With r2SCAN, we obtain for monoclinic CdKCs<sub>2</sub>F<sub>6</sub> (C2/m) (remark: doubtful) a density of states within about 0.2 eV of the Fermi energy of 0.929 states/eV per atom, a G<sub>Hill</sub> of 14.84 GPa, an E<sub>VRH</sub> of 38.99 GPa, a VRH Poisson's ratio of 0.314, a polycrystalline longitudinal elastic wave velocity v<sub>l</sub> of 3.522 km/s and an isotropic aggregate V<sub>S</sub> of 1.836 km/s.

Calculations on tetragonal ZnNiV<sub>4</sub> (P4/mmm) with BEEF-vdW yield a density of states within about 0.2 eV of the Fermi energy of 1.038 states/eV per atom.

Calculations on Pd2Si (P-62m) with HSE06 yield a density of states within about 0.2 eV of the Fermi energy of 0.157 states/eV per atom.

Calculations on TaVSi2As2 (P4mm) with optB88-vdW yield a density of states within about 0.2 eV of the Fermi energy of 0.279 states/eV per atom.

With PBEsol, we obtain for CeAg2Ga (Fm-3m) (remark: doubtful) a density of states within about 0.2 eV of the Fermi energy of 1.674 states/eV per atom.

With r2SCAN, we obtain for tetragonal SnAg<sub>2</sub>Ni<sub>2</sub>Sb (P4mm) (remark: doubtful) a density of states within about 0.2 eV of the Fermi energy of 0.424 states/eV per atom.

With HSE06, we obtain for SrPdSb (P-6m2) a density of states within about 0.2 eV of the Fermi energy of 0.490 states/eV per atom and an average Fermi velocity of 6.039 10⁵ m/s.

With HSE06, we obtain for tetragonal Cu<sub>2</sub>VTiGe<sub>4</sub> (P4mm) a density of states within about 0.2 eV of the Fermi energy of 0.178 states/eV per atom.

With r2SCAN, we obtain for trigonal MoW<sub>2</sub>TaP<sub>4</sub> (P3m1) a density of states within about 0.2 eV of the Fermi energy of 0.419 states/eV per atom.

With LDA, we obtain for Ta2Nb3CN4 (P3m1) a density of states within about 0.2 eV of the Fermi energy of 0.294 states/eV per atom.

With mBEEF, we obtain for hexagonal Ga<sub>3</sub>Pt<sub>2</sub>Sr (P6/mmm) a density of states within about 0.2 eV of the Fermi energy of 0.577 states/eV per atom.

Calculations on orthorhombic AlCu<sub>2</sub>PdPt<sub>2</sub>Ti<sub>3</sub> (Amm2) with LDA yield a density of states within about 0.2 eV of the Fermi energy of 0.939 states/eV per atom.

With r2SCAN, we obtain for monoclinic ordered LaYP<sub>0.5</sub>Sb<sub>0.5</sub>Bi (P2/m) (-1.2% biaxial strain in the (100) plane) a density of states within about 0.2 eV of the Fermi energy of 0.115 states/eV per atom, an energy difference ΔE with respect to the unstrained lattice of 2.926 meV per atom and a mean in-plane stress σ<sub>∥</sub> (positive = tensile) of -1.242 GPa.

Calculations on hexagonal SnPdZr (P6<sub>3</sub>mc) with MS-PBEl yield a density of states within about 0.2 eV of the Fermi energy of 0.264 states/eV per atom.

With HSE12s, we obtain for FeB-type HfSi (Pnma) (+3.38% shear strain between [010] and [100]) a density of states within about 0.2 eV of the Fermi energy of 0.181 states/eV per atom, an energy difference ΔE with respect to the unstrained lattice of 9.717 meV per atom and a shear component of the stress tensor of 5.406 GPa.

With SCAN, we obtain for tetragonal ZnMgSrSi<sub>2</sub> (I-4m2) a density of states within about 0.2 eV of the Fermi energy of 0.188 states/eV per atom.

Calculations on orthorhombic InTeS (Cmcm) (at 4.5 GPa) with PBEsol+D3(BJ) (remark: doubtful: the result may owe much to the strain of another method's geometry) yield a density of states within about 0.2 eV of the Fermi energy of 0.196 states/eV per atom.

Calculations on cubic Sn<sub>2</sub>Ca (Fd-3m) with PBEsol (remark: doubtful) yield a density of states within about 0.2 eV of the Fermi energy of 0.216 states/eV per atom.

Calculations on rhombohedral Zn<sub>2</sub>Au<sub>2</sub>Pd (R-3m) with LAK yield a density of states within about 0.2 eV of the Fermi energy of 0.213 states/eV per atom.

With SCAN, we obtain for orthorhombic SnAg (Pmma) (on the lattice of AgAl) a density of states within about 0.2 eV of the Fermi energy of 0.316 states/eV per atom and an average Fermi velocity of 10.71 10⁵ m/s.

Calculations on tetragonal InHfSe (P4/nmm) with optB86b-vdW yield a density of states within about 0.2 eV of the Fermi energy of 0.416 states/eV per atom.

Calculations on hexagonal CdTi<sub>2</sub> (P6<sub>3</sub>/mmc) with optB86b-vdW+SOC yield a density of states within about 0.2 eV of the Fermi energy of 1.250 states/eV per atom, a maximum site-projected spin moment of 0.810 μ_B and a largest orbital moment magnitude on any atom of 0.016 μ_B.

With LDA, we obtain for 1T-NbTe<sub>2</sub> (P-3m1) (-0.5% uniaxial strain along [1-100]) a density of states within about 0.2 eV of the Fermi energy of 0.685 states/eV per atom and an average Fermi velocity of 4.281 10⁵ m/s.

With r²SCAN+D3(BJ), we obtain for hexagonal CuCaSb (P6<sub>3</sub>/mmc) a density of states within about 0.2 eV of the Fermi energy of 0.117 states/eV per atom.

Calculations on orthorhombic Ge<sub>2</sub>Sn<sub>4</sub>SiC (Amm2) (-0.8% uniaxial strain along [100]) with LDA yield a density of states within about 0.2 eV of the Fermi energy of 0.149 states/eV per atom, an energy difference ΔE with respect to the unstrained lattice of 0.475 meV per atom and a tension-positive uniaxial stress of -0.701 GPa.

Calculations on orthorhombic Ti<sub>2</sub>HfO (Cmmm) with r²SCAN+SOC yield a density of states within about 0.2 eV of the Fermi energy of 0.472 states/eV per atom.

With MS2, we obtain for WRuAl2 (P4/mmm) a density of states within about 0.2 eV of the Fermi energy of 0.706 states/eV per atom and an average Fermi velocity of 4.678 10⁵ m/s.

Calculations on trigonal Ag<sub>2</sub>LaSrSb<sub>2</sub> (P-3m1) with revTPSS yield a density of states within about 0.2 eV of the Fermi energy of 0.385 states/eV per atom.

Calculations on rhombohedral GaCo<sub>3</sub>Sc<sub>2</sub> (R-3m) with rVV10 yield a density of states within about 0.2 eV of the Fermi energy of 1.266 states/eV per atom.

Calculations on hexagonal AlNiMo (P-6m2) with HSE06 yield a density of states within about 0.2 eV of the Fermi energy of 0.632 states/eV per atom, a spin polarization near E<sub>F</sub> of 32.10 % and a maximum site-projected spin moment of 0.828 μ_B.

With PBEsol, we obtain for orthorhombic Mn<sub>5</sub>Si (Cmmm) a density of states within about 0.2 eV of the Fermi energy of 1.207 states/eV per atom, a spin polarization near E<sub>F</sub> of 41.78 %, a G<sub>Hill</sub> of 91.74 GPa, an E<sub>VRH</sub> of 246.5 GPa, a maximum site-projected spin moment of 2.176 μ_B and a VRH Poisson's ratio of 0.343.

With LAK, we obtain for trigonal Ag<sub>2</sub>IrMg<sub>6</sub> (P-3m1) a density of states within about 0.2 eV of the Fermi energy of 0.360 states/eV per atom.